DFT-PBEsol run on TaV (space group Pm-3m) finished: theoretical density = 12.53 g/cc, average nearest-neighbor distance = 2.712 Å, average bond length from V to its 8 closest atoms = 2.712 Å, average bond length from Ta to its 8 closest atoms = 2.712 Å
SevenNet-0 (machine-learned potential) run on CoNiGeSi (space group P2_1/m) (remark: without LO-TO splitting) finished: highest-frequency Γ mode without LO–TO splitting = 343 cm-1
AM05 run on Cd2SnSiO6 (space group R3) (remark: doubtful) finished: directionally averaged hole effective mass (harmonic mean) = 1.853 m₀
SCAN run on HfW2TiO8 (space group P2/m) (remark: doubtful: it includes the strain energy of another functional's geometry) finished: ΔHf = -2.7 eV per atom
DFT-PBEsol run on Si3CGe2 (space group I-4m2), (100) slab, 7.3 Å film, hydrogen-capped finished: electron affinity (EA) = 3.7 eV
PET-OMat-S (machine-learned potential) run on Co2Ag (space group I4/mmm), (110) slab, 7.5 Å film finished: E_surf = 1.5 J/m²
DFT (LDA) run on cubic cadmium selenide (space group F-43m), (110) slab, 10.8 Å film finished: theoretical direct gap Eg,dir = 1.084 eV; vs experiment: bulk CdSe (zincblende, F-43m): band gap 1.7 eV (300 K)
PBE0@PBE run on Na2H6SnO6 (space group R-3) finished: theoretical direct gap Eg,dir = 6.083 eV
DFT-PBE run on monoclinic tricobalt tetraselenide, (001) slab, 5.4 Å film finished: E_surf = 0.7 J/m²
DFT-PBE run on CuPt-type GaAs0.5Sb0.5, silicon incorporated on the gallium sublattice (next to 1 As and 3 Sb), 1 in 14 (remark: doubtful) finished: DOS within ~0.4 eV of EF = 0.122 states/eV per atom
DFT-PBE run on MgCd4Se5 (space group Cm) finished: lattice parameter along the a axis = 7.545 Å, unit-cell parameter b = 4.362 Å, unit cell dimension c = 17.93 Å, theoretical density = 4.937 g/cc, average nearest-neighbor distance = 2.656 Å, average bond length from Mg to its 4 closest atoms = 2.620 Å
SCAN run on RuZrTiN3 (space group P3m1) finished: DOS within ~0.4 eV of EF = 0.343 states/eV per atom
DFT-PBEsol run on InAlPAs (space group R3m), (11-20) surface, 4.1 Å film finished: E_surf = 0.6 J/m²
DFT (LDA) run on fcc copper, (111) slab, 10.3 Å film finished: DOS within ~0.2 eV of EF = 0.315 states/eV per atom
DFT (LDA) run on ordered W0.5Mo0.5Te2 (space group C2/m) (remark: doubtful) finished: CBM effective mass = 0.48 m₀
DFT-PBE run on CsRbLu2Se4 (space group C2/m) finished: theoretical direct gap Eg,dir = 2.021 eV
SevenNet-0 (machine-learned potential) run on ordered SnSe0.5S0.5 (space group P4/mmm) finished: atomic volume = 26 Å³ per atom
EAM (force field) run on ordered W0.5Mo0.5 (space group C2/m), (100) slab, 8.9 Å film finished: E_surf = 2.4 J/m²
DFT-PBEsol run on lead selenide (PbSe), (001) thin film, about 9 Å thick, with Mg for the outermost Pb finished: average nearest-neighbor distance = 2.837 Å, geometric thickness (center to center of the outermost atoms) = 6.029 Å, nearest-neighbour distance from a substitution site to the rest of the slab = 2.660 Å
PBE+D3(BJ) run on SbVN2Cl2 (space group R3m), nanosheet, 2 layers finished: magnetic moment = 0.0 Bohr magnetons per atom
DFT-PBE run on GaAlNP (space group R3m), (11-20) slab, 3.5 Å film finished: electron affinity (EA) = 4.1 eV
DFT-PBEsol run on CoCu (space group P-6m2), (11-20) slab, 7.4 Å film finished: average nearest-neighbor distance = 2.356 Å, z_max − z_min of the slab's atomic positions = 6.127 Å, shortest interatomic distance d_min = 2.287 Å
revPBE run on In5GaAs6 (space group Amm2), neutral In vacancy (next to 6 As, 1 Ga and 1 In), 24-atom cell, from the pure elements (remark: doubtful: it includes the strain energy of another functional's geometry) finished: E_form = 0.4 eV
DFT-PBE run on Hf5CN4 (space group Immm), neutral nitrogen vacancy defect (site 2 of 2), 30-atom cell finished: DOS within ~0.4 eV of EF = 0.277 states/eV per atom
DFT (r2SCAN) run on Na4MoWO8 (space group F-43m) finished: ΔHf = -2.3 eV per atom
DFT-PBEsol run on LaPb3 (space group P4/mmm), neutral lanthanum vacancy defect, under +1% of biaxial strain in the (001) plane, 32-atom cell, La-rich finished: E_form = 2.4 eV
SevenNet-l3i5 (machine-learned potential) run on AuCu3Sn4 (space group P-3m1) (remark: without LO-TO splitting) finished: highest-frequency Γ mode without LO–TO splitting = 190 cm-1
DFT-PBEsol run on Fe2Co2PdPtNi2 (space group R3m) finished: DOS within ~0.4 eV of EF = 1.264 states/eV per atom, spin polarization P close to the Fermi level = -65.49 %, maximum spin magnetic moment on a single atom = 2.777 Bohr magnetons
r²SCAN+D3(BJ) run on Sb2Se2Te (space group R3m), nanosheet, 1 layer (remark: doubtful) finished: IP = 5.6 eV
DFT-PBE run on MoAl12 (space group Im-3), (001) slab, 11.4 Å film finished: average nearest-neighbor distance = 2.705 Å, z_max − z_min of the slab's atomic positions = 10.09 Å, shortest interatomic distance d_min = 2.634 Å
DFT (LDA) run on MgB2TiO6 (space group R-3), neutral B vacancy, 40-atom cell finished: net spin magnetization integrated over the cell = 3 Bohr magnetons, maximum spin magnetic moment on a single atom = 0.629 Bohr magnetons
DFT-PBEsol run on Au8PbGe3 (space group P-4m2) finished: ΔHf = 0.1 eV per atom